First-principles data

| crystal | space group | theory | DOS within ~0.2 eV of EF [states/eV per atom] |
|---|---|---|---|
| orthorhombic ScZr₇ | Immm | DFT-HSE06 | 0.439 |